DFT results

Crystal & Functional & Remark & log10 of the forward rate constant in s⁻¹ at 200 °C & log10 of the forward rate constant in s⁻¹ at 300 °C & log10 of the forward rate constant in s⁻¹ at 400 °C & log10 of the backward rate constant in site⁻¹ s⁻¹ at 300 °C and unit coverages & Common logarithm of the reaction probability per molecule striking the surface from the gas at 300 °C \\
\hline
dissociation step *CH$_3$NH$_2$ → *CH$_3$ + *NH$_2$ on the (110) facet of Mo & harmonic transition-state theory on r2SCAN+rVV10//rev-vdW-DF2 & the same calculation in rev-vdW-DF2 missed its lab check on barriers; a lower path, on which other bonds change too, may exist; probably too high; only an estimate, as no saddle converged & -1.5 & 0.9 & 2.6 & -11.6 & -3.8 \\